Compound; Symmetry; System; Theory; Remark; Result
PtFe3SeTe3; P3m1, No. 156; -; DFT-PBE; doubtful; mean density of states in a window of roughly ±0.2 eV centred on EF 0.955 states/eV per atom
ordered W0.5Mo0.5PI; Pmc21, No. 26; -4.5% (010) biaxial strain, out-of-plane dimension fixed; rev-vdW-DF2; -; "mean density of states in a window of roughly ±0.4 eV centred on EF 0.516 states/eV per atom; energy difference ΔE with respect to the unstrained lattice 50.33 meV per atom; mean in-plane stress (negative in compression) -9.002 GPa"
Ni-Hg-Sn compound Ni4Hg3Sn3; P2/m, No. 10; biaxially strained by +1.5% in the (001) plane; DFT-PBE; -; "longest Ni–neighbour distance in the first coordination sphere 3.030 Å; strain perpendicular to the (001) plane -1.606 %"
yttrium bismuth chromium oxide (YBiCr2O6); R3, No. 146; -; MACE-MPA-0 (machine-learned potential); -; V/N 12.9 A^3/atom